{"compound": "RuTi", "space_group": "Pm-3m", "system": "dissolved Li, rich limits set by the pure elements or spontaneous vacancies, ignoring other compounds", "method": "r²SCAN", "remark": "this method missed its lab check; may not be converged with the cell's size; this route is in doubt", "activation energy for Ti-vacancy-mediated diffusion at equilibrium under Ru-rich conditions, referenced to the most stable site [eV]": 5.19, "Ti-rich equilibrium activation enthalpy of diffusion via V_Ti, with its most stable site as the zero of energy [eV]": 8.22}
{"compound": "TiB2", "space_group": "P6/mmm", "system": "dissolved Li, rich limits set by the pure elements or spontaneous vacancies, ignoring other compounds", "method": "RPBE on r2SCAN geometries", "remark": "the same calculation in r2SCAN missed its lab check; may not be converged with the cell's size; this route is in doubt", "Ti-rich equilibrium activation enthalpy of diffusion via V_Ti, with its most stable site as the zero of energy [eV]": 10.06, "activation energy for Ti-vacancy-mediated diffusion at equilibrium under B-rich conditions, referenced to the most stable site [eV]": 6.96}
{"compound": "titanium disilicide (TiSi2)", "space_group": "#63", "system": "dissolved Re, chemical-potential range limited by precipitation of the pure elements or by vacancies forming spontaneously, without other compounds as competing phases", "method": "optB86b-vdW on r2SCAN geometries", "remark": "the same calculation in r2SCAN missed its lab check; this route is in doubt", "Ti-rich equilibrium activation enthalpy of diffusion via V_Ti, with its most stable site as the zero of energy [eV]": 9.01, "activation energy for Ti-vacancy-mediated diffusion at equilibrium under Si-rich conditions, referenced to the most stable site [eV]": 5.43}
{"compound": "titanium monosilicide (TiSi)", "space_group": "#62", "system": "dissolved Nb, chemical-potential range limited by precipitation of the pure elements or by vacancies forming spontaneously, without other compounds as competing phases", "method": "optB86b-vdW on r2SCAN geometries", "remark": "the same calculation in r2SCAN missed its lab check", "Ti-rich equilibrium activation enthalpy of diffusion via V_Ti, with its most stable site as the zero of energy [eV]": 6.91, "activation energy for Ti-vacancy-mediated diffusion at equilibrium under Si-rich conditions, referenced to the most stable site [eV]": 5.36}